Simulation summary

non-crystalline In–Ga–Zn oxide with [In]:[Ga]:[Zn] = 3:2:1, In atom (bonded to 6 O; 2.58 Å from the defect) at interstitial H (charge +1; as a hydroxyl; nearest metals In at 2.6 Å, In at 2.6 Å, Ga at 2.6 Å, Ga at 2.7 Å and In at 3.0 Å)
functional: LAK on r2SCAN geometries
remark: such values missed their lab check, which had only other elements; a learned potential made the glass
¹¹⁵In C_Q: -207 MHz

amorphous In-Zn oxide (In:Zn = 5:1), In atom (bonded to 5 O at 2.05 to 2.21 Å), defect-free, quenched sample 5
functional: r2SCAN meta-GGA
remark: such values missed their lab check, which had only other elements; a learned potential made the glass
¹¹⁵In C_Q: -69 MHz
asymmetry ηQ of the quadrupole coupling tensor: 0.77